Simulation summary

compound & space group & theory & remark & formation enthalpy [eV per atom] \\
\hline
W2NbRu2Cu & P4mm & HSE06 & - & 0.14 \\
LiYS2 & P-3m1 & SevenNet-0 (machine-learned potential) & - & -1.81 \\
Ba$_2$Te$_2$Se$_3$S & Fmm2, #42 & r2SCAN & - & -1.21 \\
ZrTiAg2Si4 & P4mm & PET-OMAD-S (machine-learned potential) & - & -0.40 \\
Ba3Mg3Pd3ZnCd2 & Cm & AM05 & doubtful: it includes the strain energy of another functional's geometry & -0.37 \\
Cu$_2$HgSnS$_2$Te$_2$ & C2, #5 & PET-OMAD-S (machine-learned potential) & - & -0.21 \\
Ta3Pd2Zn & P4mm & r2SCAN & - & -0.25 \\
Ba2Zn2SiGa & P-6m2 & HSE06 & doubtful: it includes the strain energy of another functional's geometry & -0.35 \\